crystal; space group; case; functional; remark; surface energy [J/m2]; measured
VCo; P6₃/mmc; (101̄0) facet, d_slab = 4.1 Å; CHGNet 0.3.0 (machine-learned potential); -; 2.07; -
Sc₄AsS₃; I4/mmm; (100) facet, d_slab = 10.4 Å; r2SCAN; -; 0.65; -
WTaAs3; C2/m; (100) surface, 11.0 Å film; PET-MAD-S 1.6 (machine-learned potential); -; 0.75; -
PbSrSe₂; P4/mmm; (110) facet, d_slab = 18.4 Å; HSE06; doubtful; 0.15; -
Al₂MoTi₃; P3̄m1; (112̄0) facet, d_slab = 8.9 Å; LDA; doubtful: it includes the strain energy of another functional's geometry; 2.45; -
Au₄Nb; I4/mmm; (101) facet, d_slab = 8.6 Å; SOGGA; doubtful: it includes the strain energy of another functional's geometry; 1.74; -
SnNiPd; P6̄2m; (101̄0) facet, d_slab = 18.4 Å; r2SCAN; -; 1.47; -
zirconium dodecaboride; Fm3̄m; (001) facet, d_slab = 7.4 Å; LDA; doubtful: it includes the strain energy of another functional's geometry; 4.13; -
W₂Zr₂C₃; R3̄m; (112̄0) facet, d_slab = 6.3 Å; HSE12s; doubtful: it includes the strain energy of another functional's geometry; 3.33; -
CaSrSi₄; I4̄m2; (100) facet, d_slab = 10.8 Å; LDA; doubtful: it includes the strain energy of another functional's geometry; 0.99; -
tricopper silicide; P6₃/mmc; (0001) facet, d_slab = 10.2 Å; r2SCAN+D4; -; 1.53; -
CoIrMo₂; P4/mmm; (110) facet, d_slab = 5.7 Å; HSE06; doubtful: it includes the strain energy of another functional's geometry; 3.50; -
silicon carbide; Amm2; (010) facet, d_slab = 15.7 Å; PBEsol+D3; doubtful: it includes the strain energy of another functional's geometry; 2.66; SiC (phase not stated): mean surface energy = 2.8 J/m² (ceramic)
Bi₂PtSe; R3̄m; (112̄0) facet, d_slab = 7.9 Å; r2SCAN; -; 0.55; -
In₂PdIrBa; P4/nmm; (100) facet, d_slab = 7.0 Å; PBEsol; -; 0.91; -
Zn₂HgTe₃; P3m1; (112̄0) facet, d_slab = 6.6 Å; r2SCAN; -; 0.25; -
AgAu₂; I4/mmm; (001) facet, d_slab = 6.1 Å; LDA; doubtful: it includes the strain energy of another functional's geometry; 1.28; -
Sc₂Fe₂CSn₂; C2/m; (010) facet, d_slab = 6.7 Å; r2SCAN+rVV10; -; 1.71; -
Al₂Mo₃Ti₃; R32; (101̄0) facet, d_slab = 10.2 Å; TM; doubtful: it includes the strain energy of another functional's geometry; 2.59; -
Mo₃NbTa₂; P4/mmm; (110) facet, d_slab = 4.5 Å; HISS; doubtful: it includes the strain energy of another functional's geometry; 3.17; -
indium tantalate; Cmmm; (100) facet, d_slab = 6.8 Å; r2SCAN; -; 1.82; -
TiIrZn2; F-43m; (110) surface, 6.5 Å film; r2SCAN+SOC; doubtful: the cell's symmetry or starting geometry may have kept it from a lower structure; 1.70; -
Ga₂AuRhSr; P4/nmm; (110) facet, d_slab = 8.7 Å; MS-B86bl; doubtful: it includes the strain energy of another functional's geometry; 1.05; -
Ga₂In₃As₄Sb; R3m; (112̄0) facet, d_slab = 4.2 Å; MS0; doubtful: it includes the strain energy of another functional's geometry; 0.40; -